DFT results

formula; symmetry; method; remark; formation energy referenced to the R-3m phases of GaGeSe and GaSnSe [meV per atom]
ordered GaSn0.5Ge0.5Se; Cm; optB86b-vdW; doubtful: it includes the strain energy of another functional's geometry; 0.691